First-principles data

At the r2SCAN+rVV10 level, an isolated slab with 8 metal-atom layers built from bulk P42/nmc ZrO2 in the (112) orientation (indexed in a 3.6 × 3.6 × 5.2 Å basis, double-sided replacement of oxygen with NH, 1 per side per 37 Å² cell) (remark: not checked against measurements; it may have no barrier to the lower form; only metastable) shows a surface energy (mean of both faces, relative to the crystal and free NH3 and H2O at 0 K) of 2.36 J/m², an energy relative to the bulk monoclinic (P21/c) phase and free NH3 and H2O at 0 K of 741.5 meV per cation, an energy change from the bare film (per O replaced by NH, taking up NH3 and giving off H2O, negative if favorable) of 0.963 eV and an energy above the lowest structure found for this film of 14 meV per cation. At the LDA on r2SCAN+rVV10 geometries level, V_O at the 180° domain wall parallel to (010) in the polar orthorhombic Pca2₁ phase of Hf0.5Zr0.5O2 (X_2^- mode changes sign across the DW, polar layers unshifted (locally Pbca), [001] layered cation ordering, q = +2, O_3c site at (0.25, 0.75, 0.25) in the nonpolar reference cell, 1 defect/53 Å² of DW, DW motion by O shifts across the cation plane) (remark: not checked against measurements) shows a barrier for the same area of wall without the defect of 0.766 eV.